Formula  Symmetry  Case  Method  Remark  Result
rearranged form of fluorinated wurtzite ZnO(10-10), with F, after adsorbing 1.5 HF per nm²  -  removal of one surface atom as ZnF2(g), 1.34 nm² cell  r2SCAN+rVV10  not checked against measurements; a rebuilt layer, which a real surface needn't reach; an upper bound  removal energy at the easiest site found, with any ligands taken from the surface 3.23 eV
monoclinic indium gallium zinc oxide  #10  Os_Ga defect, cation-ordered structure, total magnetic moment 1 μB for q = +2 and 0 μB for q = +1  r2SCAN + one-dimensional multiphonon theory with HSE06 coupling  the spin is unsure; other routes probably dominate; such values missed their lab check badly, and real capture can be far faster  electron trapping cross-section at room temperature, direct multiphonon mechanism, trap charge +2 before capture 4.6e-17 cm²
reaction Al(MeCp)I* → AlI* + (MeCp)* on Al/Sc-terminated Al3Sc(111)  -  -  optB88-vdW//rev-vdW-DF2  this method puts whole depositions too far uphill; an adsorbate has partly split  energy change of the surface reaction, each species adsorbed on its own -0.42 eV
gaseous PO2Cl⁺  -  doublet, cation of: chlorodioxophosphorus  ωB97X-D3(BJ)  -  harmonic vibrational wavenumber (mode 1 of 6, in increasing order) 212 cm^-1; harmonic vibrational wavenumber (mode 2 of 6, in increasing order) 315 cm^-1; harmonic vibrational wavenumber (mode 3 of 6, in increasing order) 346 cm^-1; harmonic vibrational wavenumber (mode 4 of 6, in increasing order) 650 cm^-1; harmonic vibrational wavenumber (mode 5 of 6, in increasing order) 956 cm^-1; harmonic vibrational wavenumber (mode 6 of 6, in increasing order) 1421 cm^-1